First-principles data

The reaction Si-CH3 + NH3 → Si-NH2 + CH4 of one molecule with one Si-CH3 bond in a-SiCN:H with 39 at.% H (modeled as Si36N22C28H54) (at one 1.87 Å Si–C linkage selected for a low-energy saddle point, target Si bonded to 2 N and 2 C, leaving C to 3 H and 1 Si, with Si–C–X angles of 109°, 110° and 114°) was studied in transition-state theory on r2SCAN+rVV10 (remark: not checked against measurements; the glass is a bond-switching model; no tunnelling or back reaction), where its common logarithm of the preexponential factor A in s⁻¹ (T = 25 °C, zero-point contribution included) equals 13.6, its log10 of the rate constant in s⁻¹ from the pre-reaction complex at 400 °C equals -1.0, its base-10 logarithm of the per-bond reaction rate in s⁻¹ under equilibrium with the gas phase (p = 1 bar, T = 400 °C) equals -5.8, its common logarithm of the preexponential factor A in s⁻¹ (T = 400 °C, zero-point contribution included) equals 12.5, its log10 of the rate constant in s⁻¹ from the pre-reaction complex at 900 °C equals 4.4 and its base-10 logarithm of the per-bond reaction rate in s⁻¹ under equilibrium with the gas phase (p = 1 bar, T = 900 °C) equals -0.8.